DFT results

gallium orthoborate (P6₃22); HSE06; calculated bandgap 5.11 eV
In₂Cr₂Ti₇N₈ (P3̄m1); r²SCAN; ΔEf -1.48 eV atom⁻¹